Compound & System & Method & Remark & Reaction energy relative to isolated adsorbed species, without coadsorbate interactions [eV] \\
\hline
reaction CH3OH* → CH3* + OH* on Rh(111) precovered with 1.9 (MeCp) per nm² & 1.57 nm² cell & RPBE//rev-vdW-DF2 & not checked against measurements & 0.03 \\
reaction Ir(Cp)* + O* → Ir* + cyclo[CH(O)CHCHCHCH]* on Ir(100) & - & r²SCAN+rVV10//rev-vdW-DF2 & this method puts whole depositions too far uphill & 0.61 \\
breakdown of Ru(CO)₅ already adsorbed on ruthenium (0001) into Ru(CO)₄* and CO* & - & optB88-vdW//rev-vdW-DF2 & this method puts whole depositions too far uphill; a ligand is bound by another atom than usual & -0.19 \\